Ru(cyclo[C(CH2CH2)CHCHCHCH])(dmpd) adsorbed on Ru(10-11), dmpd: 2,4-dimethylpentadienyl
functional: RPBE//rev-vdW-DF2
remark: the same calculation in rev-vdW-DF2 missed its lab check
formation energy with Ru(s), CH₄(g) and H₂(g) as reference states: 15.11 eV

single H2O inserted as an intact molecule or an OH pair into a low-density (5.53 g/cm³) a-InGaZnO₄ model, at a site beside a void where it rests at charge 0 as two hydroxyls, with O bonded to Ga at 1.97 Å, Zn at 2.01 Å, and O bonded to Ga at 1.90 Å, Ga at 1.91 Å, Fermi level at the conduction band minimum, against water vapour
functional: HSE06 (relaxed in HSE06)
remark: a learned potential made the glass; not checked against measurements, and a related check on crystals missed; without dispersion; one site in one model; includes a lasting rearrangement of the glass
formation energy in charge state 0: -0.84 eV

Mo(CH₂CHCH₂)₃/Mo(110)
functional: RPBE//rev-vdW-DF2
remark: the same calculation in rev-vdW-DF2 missed its lab check
formation energy with Mo(s), CH₄(g) and H₂(g) as reference states: 9.35 eV